Simulation summary

NaK5H6 (C2/m, #12)
functional: r2SCAN meta-GGA
electron effective mass for density of states calculations: 0.65 mₑ
N_c at 300 K: 1.3e+19 per cm³
energy separation to the next conduction band: 0.76 eV
hole effective mass m_p*: 3.9 mₑ
density-of-states mass m_d* for holes: 7.4 mₑ
300 K effective density of valence-band states N_V: 5.1e+20 per cm³

In2GeSe4 (C2/m)
functional: r²SCAN+rVV10
V_zz(In): -3.84 ×10²¹ V/m²
indium electric field gradient (EFG) asymmetry parameter: 0.42
In NQCC (absolute value): 71.6 MHz
In NQR frequency ν_NQR (highest line): 11.8 MHz
V_zz(Ge): -1.42 ×10²¹ V/m²
germanium electric field gradient (EFG) asymmetry parameter: 0.72

PtSbS (Pca21)
functional: r2SCAN meta-GGA
V_zz(Sb): 25.1 ×10²¹ V/m²
antimony electric field gradient (EFG) asymmetry parameter: 0.33
Sb NQCC (absolute value): 329 MHz
Sb NQR frequency ν_NQR (highest line): 96.7 MHz
V_zz(S): -9.88 ×10²¹ V/m²
sulfur electric field gradient (EFG) asymmetry parameter: 0.41

Ag3Li3P2S8 (P1, #1)
functional: r2SCAN meta-GGA
splitting of the top two valence bands: 0.14 eV

PtTi2P2 (P63/mmc, #194)
functional: r2SCAN meta-GGA
titanium 3d density of states at the Fermi energy per eV per titanium atom: 0.78
platinum 5d density of states at the Fermi energy per eV per platinum atom: 0.086
phosphorus 3p density of states at the Fermi energy per eV per phosphorus atom: 0.040

Al16Ni3La4 (P4/mmm, #123)
functional: r2SCAN meta-GGA
volume: 19 Å3/atom

PaI4F (I4/m)
functional: r²SCAN+rVV10
calculated energy gap: 1.4 eV

PdCa4 (Ibam, #72)
functional: r2SCAN meta-GGA
V_zz(Pd): -6.81 ×10²¹ V/m²
palladium electric field gradient (EFG) asymmetry parameter: 0.42
Pd NQCC (absolute value): 109 MHz
Pd NQR frequency ν_NQR (highest line): 31.6 MHz

PdPt2Te2 (P-1)
functional: HSE06 hybrid DFT
calculated energy gap: 0.0 eV

CuCd2GaSe4 (I-42m)
functional: r²SCAN+rVV10
4p-projected electron count per Ga site in the occupied bands: 1.7
4p-projected electron count per Se site in the occupied bands: 4.9
centre of gravity of the occupied Se 4p states with respect to the top of the valence band: -3.12 eV

MoAlP (I4mm)
functional: r2SCAN meta-GGA
unscreened Drude plasma frequency ħω_p: 1.82 eV
minimum unscreened plasma energy over polarizations: 1.27 eV
total solar absorptance of an opaque surface: 51 %
T_lum (film thickness 10 nm): 15 %
bandwidth of hyperbolic dispersion: 0.00 eV
mean ε2 over 800–2500 nm (interband only, no Drude term): 5.5

Ga2IrSr2 (C2/m, #12)
functional: r2SCAN meta-GGA
remark: metallic, and in good metals electrons carry most of the heat
K/G: 2.17
v_l: 3.40 km/s
transverse sound velocity: 1.81 km/s
average acoustic velocity: 2.03 km/s
Debye temperature: 205 K
minimal lattice thermal conductivity (k_min): 0.45 W m⁻¹ K⁻¹

Sm(NH2SO3)3·H2O (P-1)
functional: r²SCAN+rVV10
m_h* at 22° from [1−10]: 7.3 mₑ
m_h* at 4° from [110]: 28 mₑ

CdBa3Ge2O8 (P-3m1, #164)
functional: r²SCAN shifted to the HSE06 gap
ordinary-ray index of refraction at a wavelength of 589 nm: 1.86
RI at 589 nm (along c): 1.93

SnSrO2 (Pmmn, #59)
functional: r²SCAN+rVV10
E_form: -2.2 eV atom⁻¹

Co2Mn (P-3m1, #164)
functional: r2SCAN meta-GGA
V_zz(Mn): 0.99 ×10²¹ V/m²
manganese electric field gradient (EFG) asymmetry parameter: 0.00
Mn NQCC (absolute value): 7.93 MHz
Mn NQR frequency ν_NQR (highest line): 2.38 MHz
V_zz(Co): 1.53 ×10²¹ V/m²
cobalt electric field gradient (EFG) asymmetry parameter: 0.00